First-principles data

Q: What does r2SCAN+rVV10 give for I2 Se3 Sn4 (P$\bar{3}$m1, no. 164)?
A: The cell volume per atom is 31.1 A^3/atom.